First-principles data

r2SCAN ΔSCF on r2SCAN+rVV10 geometries predicts that a surface Ru atom (bonded to H, 6 Al and 4 Ru; 0.1 Å above the adsorbate-free surface's top heavy atom) beside intact adsorbed SiH3(NEt2) on bare, unpassivated (110) RuAl (adsorbed at an areal density of 1.00/nm²) (remark: its lab check passed, but had no case like this; at best metastable, as a reacted form is lower) has a XPS chemical shift of Ru 3d5/2 from the substrate component of -0.03 eV, a Ru 3d5/2 initial-state shift vs. the substrate line of 0.08 eV and a final-state relaxation term in BE(Ru 3d5/2) − BE(substrate Ru 3d5/2) of -0.11 eV.